First-principles data

Within HSE06 ΔSCF, a Ge atom (bonded to 3 O at 1.88 to 1.92 Å; 1.6 Å from the defect's centre; 5.1 Å into the amorphous GeO2 from the interface) at an O vacancy (charge 0; 4.9 Å into the amorphous GeO2 from the interface) in a stack of GeO2 on Ge(001) (remark: atoms' shifts narrowly missed their lab check; one small model of the interface; atoms move off their sites; without the defect, a final state kept from drawing electrons into an empty level) is found to have a core-level Ge 2p binding-energy shift (relative to the same atom without the defect) of -2.61 eV.
Within PBEsol ΔSCF on r2SCAN geometries, Nb_Si in zinc-blende Si0.5Ge0.5 in #216 (an ordered alloy, charge +1, atom: Ge with 3 Si at 2.47 Å and 1 Nb at 2.82 Å, 2.8 Å from the defect) (remark: such values missed their lab check; one k-point can split like atoms by about 0.3 eV) is found to have a core-level Ge 2p binding-energy shift (relative to the perfect crystal) of 0.06 eV.